First-principles data

According to PBE, InGaPAs in Pc (P1 chemical order, 50% hetero-pairs) has a heat of formation of -0.29 eV/atom.
At the SevenNet-0 (machine-learned potential) level, BaZrO2 in R3m shows a heat of formation of -2.38 eV/atom.